First-principles data

We ran HSE12 on the (010) facet of cadmium zinc oxide CdZnO2 in Cmc21 (12.6 Å thick film) and found that its electron affinity χ is 4.61 eV. We ran HSE06 on TaWCo6 in Pmm2 and found that its calculated band-gap energy is 0.00 eV. We ran PBEsol on the (101) facet of Zr3Mn2Zn intermetallic in P4/mmm (6.0 Å thick film) and found that its workfunction is 3.73 eV. When the (010) facet of CaCs2ClI3 in Immm (9.1 Å thick film) is calculated with HSE06, the surface energy is 0.13 J/m2. When 4Hb-TaS2 in P63/mmc is calculated with r2SCAN+rVV10, the electronic density of states near the Fermi level (within about 0.4 eV) is 0.506 states/eV per atom. When a sheet of PdNb2Te6 in C2/m (1 layer) is calculated with r2SCAN+D3(BJ)-ATM, the cleavage energy is 0.34 J/m2. When the barium iridium rhodium boride BaIrRhB2 in I-4m2 is calculated with PBEsol+DMFT, the calculated band-gap energy is 0.00 eV. When a neutral oxygen vacancy (site 2 of 6) in indium chromium manganese oxide In2CrMnO6 in P1 (30 atoms/cell) is calculated with r2SCAN+rVV10, the calculated highest occupied to lowest unoccupied eigenvalue gap is 0.260 eV. We ran EAM (force field) on Co3Pd2Ni3 intermetallic in P3m1 and found that its bulk modulus B is 159 GPa. When the (010) facet of Ru2Co3Ni2 intermetallic in Cm (5.3 Å thick film) is calculated with PBEsol, the surface energy is 3.07 J/m2. When LaZnAl intermetallic in Imm2 is calculated with r2SCAN-L, the calculated band-gap energy is 0.00 eV. When Nb4SnZr15C8N12 in Cm is calculated with PBEsol, the electronic density of states near the Fermi level (within about 0.4 eV) is 0.280 states/eV per atom. When an iron dopant on a chromium site in V3Cr2 intermetallic in I4/mmm (1/10 substitution) is calculated with HSE06 (remark: doubtful: it includes the strain energy of another functional's geometry), the substitution energy E_sub is -0.85 eV. When a tin dopant on an indium site (site 1 of 3) in indium aluminum antimonide In5Al2Sb7 in P1 (1/10 substitution) is calculated with r2SCAN+rVV10+SOC, the calculated highest occupied to lowest unoccupied eigenvalue gap is 0.000 eV. We ran TM on a two-dimensional (2D) nanosheet of FeOCl-type ZrNCl (3-layer stack) and found that its electron affinity χ is 4.59 eV. We ran PET-MAD-S 1.6 (machine-learned potential) on Na6AsPS8 in Pm and found that its Hill-averaged shear modulus GH is 5.14 GPa, its VRH Young's modulus is 14.47 GPa, its highest Γ-point phonon frequency of the simulation cell is 537.7 1/cm, its Poisson's ratio (Voigt–Reuss–Hill average) is 0.408, its longitudinal acoustic velocity (polycrystalline average) is 4.094 km/s and its transverse sound velocity vt of the polycrystalline aggregate is 1.614 km/s.